Simulation summary

[PBEsol ΔSCF on r2SCAN+rVV10 geometries] a-SiO2 (4.1 OH/nm²), C atom (in a molecule with no bond to the surface; bonded to H and 2 O) of intact adsorbed HCOOH, coverage 0.69 per nm² (remark: not checked against measurements; one small patch, and a learned potential made the glass; the surface is metastable, as it has a lower form; less sure, as electrons probably drifted into a level that the hole pulls down): core-level C 1s binding-energy shift (relative to C bonded to H and 2 O in gaseous HCOOH) = -0.25 eV